| crystal | space group | case | functional | remark | result |
|---|---|---|---|---|---|
| SrVO(PO4) | C2/c, no. 15 | evaluated at temperature T = 300 K | r²SCAN+U | - | median free path (heat carriers) 9.2 nm; median speed (heat carriers) 3.0 km/s; median lifetime (heat carriers) 3.2 ps |
| LaAgOS | P4/nmm, no. 129 | - | r2SCAN | without LO-TO splitting | top optical phonon 461 cm-1 |
| Mn(CO3)2 | P2_1/c, no. 14 | evaluated at temperature T = 300 K | r²SCAN+U | - | median free path (heat carriers) 33 nm; median speed (heat carriers) 3.7 km/s; median lifetime (heat carriers) 8.3 ps |
| cotunnite HfO2 | Pnma | electrons | HSE06 + spin-orbit coupling | - | Seebeck coefficient at 900 K (doping 1e+18 per cm³) -618 μV/K; Seebeck coefficient at 900 K (doping 1e+19 per cm³) -420 μV/K; Seebeck coefficient at 900 K (doping 1e+20 per cm³) -227 μV/K; Seebeck coefficient at 900 K (doping 1e+21 per cm³) -74 μV/K |